compound; space group; functional; cell volume per atom [Å³ per atom]
monoclinic Hf4ZrTiN4; P2/m, no. 10; r²SCAN; 14